1. amorphous indium gallium zinc oxide with an atomic ratio of In:Ga:Zn = 2:3:1, Ga atom (with a share of the trapped electrons; neighbours O at 1.90, 1.93 and 1.98 Å; nearest metal Ga at 2.40 Å; 2.52 Å from the defect) at interstitial H (charge -1; as a hydroxyl; nearest metals Zn at 2.5 Å, Ga at 2.5 Å, Ga at 2.6 Å, Ga at 2.8 Å and Ga at 3.2 Å): r²SCAN (remark: not checked against measurements; a learned potential made the glass; metals trap two of the electrons, and in HSE06 such forms are almost never as stable as charge +1; without the cell's charged background, about 0.2 eV higher per unit of positive charge; with the core hole its sign may differ) ΔE_B(Ga 1s, initial state) with respect to the pristine-film Ga average 0.16 eV, ΔE_B(Ga 1s, initial state) with respect to the same site in the defect-free cell 0.07 eV
2. amorphous InGaZnO4 (cooled at 3 K/ps), Ga atom (bonded to 5 O; 3.49 Å from the defect) at an O vacancy holding one H (charge -1; as H on metal; the missing O was bonded to 3 In; nearest metals In at 1.9 Å, In at 1.9 Å, In at 2.0 Å, Zn at 2.9 Å and Ga at 3.5 Å): r²SCAN (remark: not checked against measurements; a learned potential made the glass; metals trap two of the electrons, and in HSE06 such forms are almost never as stable as charge +1; includes a lasting rearrangement of the glass; without the cell's charged background, about 0.2 eV higher per unit of positive charge; with the core hole its sign may differ) ΔE_B(Ga 1s, initial state) with respect to the pristine-film Ga average 0.15 eV, ΔE_B(Ga 1s, initial state) with respect to the same site in the defect-free cell -0.08 eV
3. amorphous indium gallium zinc oxide with an atomic ratio of In:Ga:Zn = 3:1:2, Ga atom (bonded to 5 O; to 4 O without the defect; 2.99 Å from the defect) at an O vacancy (charge +2; the missing O was bonded to 2 In and 1 Ga; nearest metals In at 2.2 Å, In at 2.5 Å, Ga at 3.0 Å, Ga at 3.1 Å and In at 3.3 Å): r²SCAN (remark: not checked against measurements; a learned potential made the glass; includes a lasting rearrangement of the glass; without the cell's charged background, about 0.2 eV higher per unit of positive charge; with the core hole its sign may differ) ΔE_B(Ga 1s, initial state) with respect to the pristine-film Ga average -0.16 eV, ΔE_B(Ga 1s, initial state) with respect to the same site in the defect-free cell -0.18 eV
4. Ga2O3 (amorphous), Ga atom (bonded to 5 O; 3.93 Å from the defect) at an O vacancy holding one H (charge -1; as H on metal; the missing O was bonded to 3 Ga; nearest metals Ga at 1.7 Å, Ga at 1.8 Å, Ga at 2.5 Å, Ga at 3.0 Å and Ga at 3.7 Å): r²SCAN (remark: not checked against measurements; a learned potential made the glass; metals trap two of the electrons, and in HSE06 such forms are almost never as stable as charge +1; without the cell's charged background, about 0.2 eV higher per unit of positive charge; with the core hole its sign may differ) ΔE_B(Ga 1s, initial state) with respect to the pristine-film Ga average 0.23 eV, ΔE_B(Ga 1s, initial state) with respect to the same site in the defect-free cell -0.31 eV
5. amorphous indium gallium zinc oxide with an atomic ratio of In:Ga:Zn = 1:3:2, Ga atom (bonded to 4 O; 3.02 Å from the defect) at an O vacancy (charge +2; the missing O was bonded to 1 In, 1 Ga and 2 Zn; nearest metals In at 2.4 Å, Zn at 2.5 Å, Zn at 2.8 Å, Ga at 3.0 Å and Ga at 3.3 Å): r²SCAN (remark: not checked against measurements; a learned potential made the glass; without the cell's charged background, about 0.2 eV higher per unit of positive charge; with the core hole its sign may differ) ΔE_B(Ga 1s, initial state) with respect to the pristine-film Ga average 0.06 eV, ΔE_B(Ga 1s, initial state) with respect to the same site in the defect-free cell 0.32 eV
6. amorphous gallium zinc oxide with an atomic Ga:Zn ratio of 5:1, Ga atom (bonded to 4 O; to 5 O without the defect; 2.54 Å from the defect) at an O vacancy (charge +2; the missing O was bonded to 3 Ga and 1 Zn; nearest metals Ga at 1.9 Å, Zn at 2.4 Å, Ga at 2.4 Å, Ga at 2.5 Å and Ga at 3.2 Å): r²SCAN (remark: not checked against measurements; a learned potential made the glass; without the cell's charged background, about 0.2 eV higher per unit of positive charge; with the core hole its sign may differ) ΔE_B(Ga 1s, initial state) with respect to the pristine-film Ga average 0.91 eV, ΔE_B(Ga 1s, initial state) with respect to the same site in the defect-free cell 0.39 eV
7. amorphous indium gallium oxide with an atomic In:Ga ratio of 1:5, Ga atom (bonded to 4 O; 2.52 Å from the defect) at interstitial H (charge -1; as a hydroxyl; nearest metals Ga at 2.5 Å, Ga at 2.5 Å, Ga at 2.7 Å, Ga at 3.0 Å and Ga at 3.1 Å): r²SCAN (remark: not checked against measurements; a learned potential made the glass; metals trap two of the electrons, and in HSE06 such forms are almost never as stable as charge +1; includes a lasting rearrangement of the glass; without the cell's charged background, about 0.2 eV higher per unit of positive charge; with the core hole its sign may differ) ΔE_B(Ga 1s, initial state) with respect to the pristine-film Ga average 0.01 eV, ΔE_B(Ga 1s, initial state) with respect to the same site in the defect-free cell -0.03 eV
8. amorphous gallium zinc oxide with an atomic Ga:Zn ratio of 2:1, Ga atom (bonded to 5 O; 3.59 Å from the defect) at an O vacancy holding one H (charge +1; as H on metal; the missing O was bonded to 2 Ga and 1 Zn; nearest metals Ga at 1.8 Å, Zn at 2.2 Å, Ga at 2.8 Å, Ga at 3.1 Å and Ga at 3.3 Å): r²SCAN (remark: not checked against measurements; a learned potential made the glass; without the cell's charged background, about 0.2 eV higher per unit of positive charge; with the core hole its sign may differ) ΔE_B(Ga 1s, initial state) with respect to the pristine-film Ga average -0.18 eV, ΔE_B(Ga 1s, initial state) with respect to the same site in the defect-free cell -0.27 eV
9. amorphous indium gallium zinc oxide with an atomic ratio of In:Ga:Zn = 4:1:1, Ga atom (bonded to 4 O; 2.99 Å from the defect) at interstitial H (charge +1; as a hydroxyl; nearest metals In at 2.4 Å, In at 2.8 Å, In at 2.8 Å, In at 2.9 Å and Ga at 3.0 Å): r²SCAN (remark: not checked against measurements; a learned potential made the glass; without the cell's charged background, about 0.2 eV higher per unit of positive charge; with the core hole its sign may differ) ΔE_B(Ga 1s, initial state) with respect to the pristine-film Ga average -0.07 eV, ΔE_B(Ga 1s, initial state) with respect to the same site in the defect-free cell -0.01 eV
10. amorphous indium gallium zinc oxide with an atomic ratio of In:Ga:Zn = 1:4:1, Ga atom (bonded to 4 O; 3.81 Å from the defect) at an O vacancy holding two H (charge +2; as one H on metal and a hydroxyl; the missing O was bonded to 3 Ga; nearest metals Ga at 1.8 Å, Ga at 2.4 Å, Ga at 2.8 Å, Ga at 2.9 Å and Ga at 3.1 Å): r²SCAN (remark: not checked against measurements; a learned potential made the glass; without the cell's charged background, about 0.2 eV higher per unit of positive charge; with the core hole its sign may differ) ΔE_B(Ga 1s, initial state) with respect to the pristine-film Ga average 0.10 eV, ΔE_B(Ga 1s, initial state) with respect to the same site in the defect-free cell -0.11 eV